DFT-r2SCAN predicts that an O atom (bonded to 1 In and 2 Ga; 3.86 Å from the defect) at interstitial H (charge -1; as a hydroxyl; nearest metals In at 2.5 Å, Zn at 2.6 Å, In at 2.6 Å, Ga at 2.8 Å and Zn at 2.8 Å) in amorphous phase of InGaZnO$_{4}$ (3 K/ps quench) (remark: not checked against measurements; a learned potential made the glass; it may ionize in a larger cell; metals trap two of the electrons, and in HSE06 such forms are almost never as stable as charge +1; without the cell's charged background, about 0.2 eV higher per unit of positive charge; with the core hole its sign may differ) has an O 1s binding energy shift in the initial-state approximation, relative to the O mean in the pristine film of 0.05 eV and an initial-state ΔBE(O 1s) vs. the same atom without the defect of -0.17 eV.